First-principles data

r2SCAN predicts that tetragonal CsO4Br (I41/amd) has a formation energy of -0.47 eV per atom. r2SCAN gives monoclinic YAlNb2O8 (C2) a formation energy of -3.22 eV per atom.